Computed values

CHfInSc2 (P4/mmm, no. 123), +1% axial strain in the [110] direction
functional: MACE-MPA-0 (machine-learned potential)
lowest optical phonon frequency at Γ (imaginary shown as negative): 81.15 cm⁻¹